elementary step HCOOH* + F* → HCOO* + HF* on Mo(321) by harmonic transition-state theory on RPBE//rev-vdW-DF2 -> lg(k<sub>f</sub>/s⁻¹) at 200 °C, site-normalised, unit coverages 2.3, lg(k<sub>f</sub>/s⁻¹) at 300 °C, site-normalised, unit coverages 4.0, lg(k<sub>f</sub>/s⁻¹) at 400 °C, site-normalised, unit coverages 5.3, 300 °C reverse rate constant per site at unit coverages, log10(k/s⁻¹) 7.8
the reaction RuCp2* → Ru(cyclo[CCHCHCHCH])(Cp)* + H* on Ru(0001) precovered with 10.1 O per nm², 1.59 nm² cell by harmonic transition-state theory on r2SCAN+rVV10//rev-vdW-DF2 (remark: the same calculation in rev-vdW-DF2 missed its lab check on clean surfaces' barriers; includes a transfer of charge that depends on the cell, and is probably overstated; the barrier may be too low, as DFT didn't follow the whole path; may be too fast, as any rise to the separated fragments isn't counted) -> log10 of the forward rate coefficient in s⁻¹ at 200 °C 13.0, log10 of the forward rate coefficient in s⁻¹ at 300 °C 12.9, log10 of the forward rate coefficient in s⁻¹ at 400 °C 12.7